compound	system	functional	remark	top-contact Schottky barrier for electrons minus that of the stoichiometric contact [eV]
ferroelectric Pca2_1 Hf0.5Zr0.5O2(001) film sandwiched between Ti-terminated TiN(111) electrodes under short-circuit conditions	8 cation planes thick, ordered alloy, rock-salt TiN strained to fit the film, single domain, polarization counted from cubic fluorite, with Sn in place of all the outermost cations at its top interface, polarized toward the top interface	PBEsol on r2SCAN+rVV10 geometries	not checked against measurements; an interface reacted; the reference film became distorted at an interface	1.29